Crystal & Space group & Case & Functional & Result \\
\hline
Li2TaNbO6 & R-3 & +2% uniaxial strain along [1-100] & PBEsol & E_strain 2.639 meV per atom; axial stress under uniaxial loading (tensile positive) 4.279 GPa \\
KRbCo2O3 & R-3m & on the lattice of KRbSn2O3 & PBEsol & average nearest-neighbor distance ⟨d_NN⟩ 2.101 Å; mean distance between the cobalt site and the 3 closest atoms 1.780 Å \\